r²SCAN with semicore states gives an O atom (bonded to 3 In and 1 Zn at 2.03 to 2.48 Å) in amorphous indium zinc oxide with an atomic In:Zn ratio of 2:1 (defect-free, melt-quenched sample 8) (remark: such values missed their lab check; a learned potential made the glass) a ¹⁷O quadrupolar coupling constant C_Q of 2.53 MHz.